{"formula": "WSi2 in the amorphous state", "case": "spin-degenerate calculation", "xc": "r²SCAN", "remark": "not checked against measurements; a learned potential made the glass; rough, from one cell", "bulk modulus [GPa]": 180}
{"formula": "amorphous Zr41Si11N48", "case": "without spin", "xc": "r²SCAN", "remark": "not checked against measurements; a learned potential made the glass; rough, from one cell", "bulk modulus [GPa]": 140}
{"formula": "W", "sg": "Im-3m", "xc": "r²SCAN", "bulk modulus B (uniform strain, no internal relaxation) [GPa]": 321}
{"formula": "Ru37Ta37N26 in the amorphous state", "case": "spin-degenerate calculation", "xc": "r²SCAN", "remark": "not checked against measurements; a learned potential made the glass; rough, from one cell", "bulk modulus [GPa]": 230}
{"formula": "amorphous Ni50Ta50", "case": "without spin", "xc": "r²SCAN", "remark": "not checked against measurements; a learned potential made the glass; rough, from one cell", "bulk modulus [GPa]": 230}
{"formula": "Mo3Si", "sg": "Pm-3n", "xc": "r²SCAN", "bulk modulus B (uniform strain, no internal relaxation) [GPa]": 265}
{"formula": "TaC", "sg": "Fm-3m", "xc": "r²SCAN", "bulk modulus B (uniform strain, no internal relaxation) [GPa]": 339}
{"formula": "WN in the amorphous state", "case": "spin-degenerate calculation", "xc": "r²SCAN", "remark": "not checked against measurements; a learned potential made the glass; rough, from one cell", "bulk modulus [GPa]": 280}
{"formula": "W2N in the amorphous state", "case": "spin-degenerate calculation", "xc": "r²SCAN", "remark": "not checked against measurements; a learned potential made the glass; rough, from one cell", "bulk modulus [GPa]": 280}
{"formula": "ScAl", "sg": "Pm-3m", "xc": "r²SCAN", "bulk modulus B (uniform strain, no internal relaxation) [GPa]": 83}
{"formula": "Mo", "sg": "Im-3m", "xc": "r²SCAN", "bulk modulus B (uniform strain, no internal relaxation) [GPa]": 270}
{"formula": "Zr61Ni39 in the amorphous state", "case": "spin-degenerate calculation", "xc": "r²SCAN", "remark": "not checked against measurements; a learned potential made the glass; rough, from one cell", "bulk modulus [GPa]": 120}
{"formula": "Ru80P20 in the amorphous state", "case": "spin-degenerate calculation", "xc": "r²SCAN", "remark": "not checked against measurements; a learned potential made the glass; rough, from one cell", "bulk modulus [GPa]": 290}
{"formula": "TiN in the amorphous state", "case": "spin-degenerate calculation", "xc": "r²SCAN", "remark": "not checked against measurements; a learned potential made the glass; rough, from one cell", "bulk modulus [GPa]": 200}